Calculations on the reaction O-H* + Sn(tBu)(NMe2)3 → O-Sn(tBu)(NMe2)2* + HNMe2 (first ligand exchange) on a-InGaZnO4 at a surface coverage of 6.9 OH/nm² (simulation box cross-sectional area: 1.16 nm2) with HSE06-D3(BJ)//r2SCAN+rVV10 (remark: r2SCAN+rVV10 missed its lab check on barriers; a barrierless path may exist; one patch of a glass that a learned potential made) yield a transition-state energy above the adsorbed reactants of 0.36 eV, an energy of the activated complex with the isolated reactants taken as zero of -1.41 eV, a reverse barrier height measured from the adsorbed product state of 0.82 eV and an overall energy barrier including desorption (largest rise from any state to a subsequent one) of 0.61 eV.